DFT results

bond scission in RhH(CO)4* to give RhH(CO)3* and CO* on Rh(111) with a pre-existing NH adlayer of density 6.0 nm⁻², simulation cell of 1.01 nm² in the surface plane | r2SCAN+rVV10//rev-vdW-DF2 (remark: the same calculation in rev-vdW-DF2 missed its lab check on clean surfaces' barriers; no saddle, as the path falls straight to the products; the slab's lower magnetic state isn't used) | energy of the highest point on the proposed path relative to the gas-phase reactant -3.43 eV
the reaction Ru(PhEt)(chd)* → Ru(PhEt)* + chd* on Ru(10-15) precovered with 11.8 H per nm², 1.69 nm² cell, PhEt: ethylbenzene, chd: 1,3-cyclohexadiene | RPBE//rev-vdW-DF2 (remark: the barrier may be far too high, as the top wasn't joined to the reactant; any barrier to entering the layer is left out; no saddle, as the path falls straight to the products) | energy of the highest point on the proposed path relative to the gas-phase reactant 0.31 eV
the reaction H2O2* → 2 OH* on Mo(110) precovered with 10.7 O per nm², 1.12 nm² cell | rev-vdW-DF2 (remark: this method missed its lab check on clean surfaces' barriers; the layer has a lower arrangement that the search missed; any barrier to entering the layer is left out; no saddle, as the path falls straight to the products; the top lies below the separated reactants or products) | energy of the highest point on the proposed path relative to the gas-phase reactant -0.93 eV